orthorhombic BaCl2 (-0.75% biaxial strain in the (100) plane) was studied in PBEsol (remark: without LO-TO splitting), where its highest zone-center phonon equals 208 cm⁻¹.
tetragonal VTiCa2O6 (space group P4/mmm, #123) was studied in PBE (remark: doubtful), where its density of states at the Fermi level equals 0.274 states/eV per atom and its largest spin moment on one atom equals 0.387 μB.